| compound | symmetry | system | theory | result |
|---|---|---|---|---|
| Cs$_2$PbO$_2$ | P$\bar{1}$ | nitrogen dopant on an oxygen site (N$_\text{O}$) | the study of a defect (r2SCAN+rVV10, against HSE06's band edges) | defect's formation energy in mid-gap, under the growth that favours it 2.66 eV |
| CaY2O4 | Fd-3m | Sr on Y's site | the study of a defect (r2SCAN, against HSE06's band edges, with one trapped carrier's self-interaction removed) | defect's formation energy in mid-gap, under the growth that favours it 0.15 eV |
| Mg$_2$SeS | P$\bar{4}$m2 | nitrogen interstitial defect (N$_\text{i}$) | the study of a defect (r2SCAN, against HSE06's band edges) | defect's formation energy in mid-gap, under the growth that favours it 4.16 eV; interstitial's formation energy in mid-gap, from its element 3.13 eV |
| Bi$_2$MoO$_6$ | Aea2 | silicon interstitial defect (Si$_\text{i}$) | the study of a defect (r2SCAN, against HSE06's band edges, with one trapped carrier's self-interaction removed) | defect's formation energy in mid-gap, under the growth that favours it -0.19 eV; interstitial's formation energy in mid-gap, from its element -4.62 eV |
| Ba$_2$Bi$_2$O$_5$ | P2$_1$/c | lithium dopant on a bismuth site (Li$_\text{Bi}$) | the study of a defect (r2SCAN, against HSE06's band edges) | defect's formation energy in mid-gap, under the growth that favours it 0.94 eV |
| calcium-ferrite-type CaGa$_2$O$_4$ | Pnma | gallium vacancy (V$_\text{Ga}$) | the study of a defect (r2SCAN, against HSE06's band edges, with one trapped carrier's self-interaction removed) | defect's formation energy in mid-gap, under the growth that favours it 2.71 eV |
| chalcopyrite zinc germanium diphosphide | I$\bar{4}$2d | tin dopant on a phosphorus site (Sn$_\text{P}$) | the study of a defect (r2SCAN, against HSE06's band edges) | defect's formation energy in mid-gap, under the growth that favours it 1.52 eV |
| Bi14MoO24 | P1 | interstitial H | the study of a defect (r2SCAN, against HSE06's band edges) | defect's formation energy in mid-gap, under the growth that favours it 0.08 eV |
| Ruddlesden–Popper Sr$_4$Ti$_3$O$_{10}$ | - | lead dopant on a titanium site (Pb$_\text{Ti}$) | the study of a defect (r2SCAN, against HSE06's band edges, with one trapped carrier's self-interaction removed) | defect's formation energy in mid-gap, under the growth that favours it 1.21 eV |
| antifluorite Li2Se | Fm-3m | interstitial H | the study of a defect (r2SCAN, against HSE06's band edges) | defect's formation energy in mid-gap, under the growth that favours it 2.41 eV |
| Mg$_4$ZnSe$_5$ | R3m | tin dopant on a selenium site (Sn$_\text{Se}$) | the study of a defect (r2SCAN+rVV10, against HSE06's band edges) | defect's formation energy in mid-gap, under the growth that favours it 3.22 eV |
| realgar (arsenic monosulfide) | - | aluminum interstitial defect (Al$_\text{i}$) | the study of a defect (r2SCAN+rVV10, against HSE06's band edges) | defect's formation energy in mid-gap, under the growth that favours it 3.19 eV; interstitial's formation energy in mid-gap, from its element 0.53 eV |